| compound | system | method | remark | result |
|---|---|---|---|---|
| the reaction CH2C(N)NH* → CH2C(N)N* + H* on Ni/Si-terminated NiSi(111) | - | harmonic transition-state theory on optB88-vdW//rev-vdW-DF2 | the same calculation in rev-vdW-DF2 missed its lab check on barriers; the surface itself rearranges | log10(k1/s⁻¹), forward step, T = 200 °C -1.0; log10(k1/s⁻¹), forward step, T = 300 °C 1.5; log10(k1/s⁻¹), forward step, T = 400 °C 3.2; lg(k_rev/s⁻¹) at 300 °C, site-normalised, unit coverages 0.9 |
| CH3CNCH* → CH2CNCH* + H* on Ir(111) | - | harmonic transition-state theory on RPBE//rev-vdW-DF2 | - | log10(k1/s⁻¹), forward step, T = 200 °C 6.0; log10(k1/s⁻¹), forward step, T = 300 °C 7.2; log10(k1/s⁻¹), forward step, T = 400 °C 8.0; lg(k_rev/s⁻¹) at 300 °C, site-normalised, unit coverages 7.5 |
| dissociation of Ta(NH3)Br* into Ta(NH2)Br* and H* on N-terminated ε-TaN(10-11) | - | harmonic transition-state theory on optB88-vdW//rev-vdW-DF2 | the same calculation in rev-vdW-DF2 missed its lab check on barriers | log10(k1/s⁻¹), forward step, T = 200 °C 7.0; log10(k1/s⁻¹), forward step, T = 300 °C 7.9; log10(k1/s⁻¹), forward step, T = 400 °C 8.5; lg(k_rev/s⁻¹) at 300 °C, site-normalised, unit coverages -5.7 |
| reaction Ru(dmbd)(CO)3* → Ru(CO)3* + dmbd* on Ru(0001) precovered with 3.8 NH per nm² | 1.59 nm² cell, dmbd: 2,3-dimethylbutadiene | harmonic transition-state theory on rev-vdW-DF2 | this method missed its lab check on clean surfaces' barriers; a lower path may have been missed; only an estimate, as no saddle converged; may be too fast, as any rise to the separated fragments isn't counted | log10(k1/s⁻¹), forward step, T = 200 °C -5.7; log10(k1/s⁻¹), forward step, T = 300 °C -2.3; log10(k1/s⁻¹), forward step, T = 400 °C 0.0; log10(sr) at 300 °C, with sr the reactive sticking coefficient without blocking by the layer 0.0 |
| the reaction NH3* + I* → NH2* + HI* on Si-terminated TaSi2(10-12) | - | harmonic transition-state theory on optB88-vdW//rev-vdW-DF2 | the same calculation in rev-vdW-DF2 missed its lab check on barriers; the surface itself rearranges | log10 of the forward rate constant in s⁻¹ at 200 °C, per site at unit coverages -2.0; log10 of the forward rate constant in s⁻¹ at 300 °C, per site at unit coverages 0.6; log10 of the forward rate constant in s⁻¹ at 400 °C, per site at unit coverages 2.4 |
| BF3* → BF2* + F* on Rh(211) | - | harmonic transition-state theory on RPBE//rev-vdW-DF2 | the reactant is unbound in this method, so this means little | log10(k1/s⁻¹), forward step, T = 200 °C 1.9; log10(k1/s⁻¹), forward step, T = 300 °C 3.5; log10(k1/s⁻¹), forward step, T = 400 °C 4.7 |
| surface decomposition of SiCl3F* to SiCl3* + F* on the Si termination of Mo5Si3(110) | - | harmonic transition-state theory on r²SCAN+rVV10//rev-vdW-DF2 | the same calculation in rev-vdW-DF2 missed its lab check on barriers | log10(k1/s⁻¹), forward step, T = 200 °C 2.5; log10(k1/s⁻¹), forward step, T = 300 °C 4.2; log10(k1/s⁻¹), forward step, T = 400 °C 5.4; lg(k_rev/s⁻¹) at 300 °C, site-normalised, unit coverages -0.6; log10 of the reactive sticking coefficient at 300 °C -8.7 |
| Al(CH3)3* + TaBr5* -> Al(CH3)3Br* + TaBr4* on Al-terminated Al3Ta (110) | - | harmonic transition-state theory on rev-vdW-DF2 | this method missed its lab check on barriers; close to its periodic image, so may depend on the cell's size; only an estimate, as no saddle converged; further bonds break past the saddle | log10 of the forward rate constant in s⁻¹ at 200 °C, per site at unit coverages 6.0; log10 of the forward rate constant in s⁻¹ at 300 °C, per site at unit coverages 7.1; log10 of the forward rate constant in s⁻¹ at 400 °C, per site at unit coverages 7.8; lg(k_rev/s⁻¹) at 300 °C, site-normalised, unit coverages -0.8 |
| elementary step SiBr3CH3* → SiBr2CH3* + Br* on the Si-terminated (210) surface of TiSi (cell with b < c < a) | - | harmonic transition-state theory on rev-vdW-DF2 | this method missed its lab check on barriers | log10(k1/s⁻¹), forward step, T = 200 °C 10.6; log10(k1/s⁻¹), forward step, T = 300 °C 10.9; log10(k1/s⁻¹), forward step, T = 400 °C 11.1; lg(k_rev/s⁻¹) at 300 °C, site-normalised, unit coverages -4.0; log10 of the reactive sticking coefficient at 300 °C -0.1 |
| SiClCH3(ads) → CH3(ads) + SiCl(ads) on PtSi(011) with Si termination, axes b < a < c | - | harmonic transition-state theory on RPBE//rev-vdW-DF2 | - | log10(k1/s⁻¹), forward step, T = 200 °C 1.8; log10(k1/s⁻¹), forward step, T = 300 °C 3.7; log10(k1/s⁻¹), forward step, T = 400 °C 5.0; lg(k_rev/s⁻¹) at 300 °C, site-normalised, unit coverages -1.2 |
| reaction Al(CH3CH(CH2)CH3)2(N(CH3)2)* → Al(CH3CH(CH2)CH3)2* + N(CH3)2* on Al/Sc-terminated Al3Sc(111) | - | harmonic transition-state theory on optB88-vdW//rev-vdW-DF2 | the same calculation in rev-vdW-DF2 missed its lab check on barriers | log10(k1/s⁻¹), forward step, T = 200 °C 5.8; log10(k1/s⁻¹), forward step, T = 300 °C 7.1; log10(k1/s⁻¹), forward step, T = 400 °C 8.0; lg(k_rev/s⁻¹) at 300 °C, site-normalised, unit coverages 7.5; log10 of the reactive sticking coefficient at 300 °C 0.0 |
| elementary step *NH → *H + *N on Mo(110) | - | harmonic transition-state theory on RPBE//rev-vdW-DF2 | - | log10(k1/s⁻¹), forward step, T = 200 °C 2.4; log10(k1/s⁻¹), forward step, T = 300 °C 4.3; log10(k1/s⁻¹), forward step, T = 400 °C 5.7; lg(k_rev/s⁻¹) at 300 °C, site-normalised, unit coverages 1.6 |
| reaction Al(CH3CH(CH2)CH3)2(Cp)* → Al(CH3CH(CH2)CH3)2* + (Cp)* on Al-terminated RuAl(100) | - | harmonic transition-state theory on optB88-vdW//rev-vdW-DF2 | the same calculation in rev-vdW-DF2 missed its lab check on barriers; no saddle, and the path may rise further | log10(k1/s⁻¹), forward step, T = 200 °C 11.6; log10(k1/s⁻¹), forward step, T = 300 °C 11.7; log10(k1/s⁻¹), forward step, T = 400 °C 11.8; lg(k_rev/s⁻¹) at 300 °C, site-normalised, unit coverages 10.5; log10 of the reactive sticking coefficient at 300 °C 0.0 |
| reaction Si2* → 2 Si* on Si-terminated NbSi2(10-12) | - | harmonic transition-state theory on RPBE//rev-vdW-DF2 | the saddle has no imaginary mode on a rigid slab | log10(k1/s⁻¹), forward step, T = 200 °C 7.4; log10(k1/s⁻¹), forward step, T = 300 °C 8.3; log10(k1/s⁻¹), forward step, T = 400 °C 9.0; lg(k_rev/s⁻¹) at 300 °C, site-normalised, unit coverages 10.6 |
| reaction AlH(CH3)2* → Al(CH3)2* + H* on Al-terminated θ-CuAl2(001) precovered with 6.8 CH3 per nm² | lateral cell area: 1.46 nm² | harmonic transition-state theory on r²SCAN+rVV10//rev-vdW-DF2 | the same calculation in rev-vdW-DF2 missed its lab check on clean surfaces' barriers; the surface itself rearranges; the layer rearranges into a higher form than its reference, and a lower one may exist; the barrier may be too high, as the path starts above the reactants' lowest state | log10(k1/s⁻¹), forward step, T = 200 °C 5.8; log10(k1/s⁻¹), forward step, T = 300 °C 7.1; log10(k1/s⁻¹), forward step, T = 400 °C 7.9; lg(k_rev/s⁻¹) at 300 °C, site-normalised, unit coverages 7.8 |
| formation of iPr-amd* and SiH2* from SiH2N(C(CH3)(NCH(CH3)2))(CH(CH3)2)* on the (0001) surface of cobalt | iPr-amd: N,N'-diisopropylacetamidinate | harmonic transition-state theory on rev-vdW-DF2 | this method missed its lab check on barriers; the barrier may be far too high, as the path may not begin at the reactant's lowest pose; further bonds break past the saddle | log10(k1/s⁻¹), forward step, T = 200 °C 0.7; log10(k1/s⁻¹), forward step, T = 300 °C 2.6; log10(k1/s⁻¹), forward step, T = 400 °C 4.0; lg(k_rev/s⁻¹) at 300 °C, site-normalised, unit coverages 1.5 |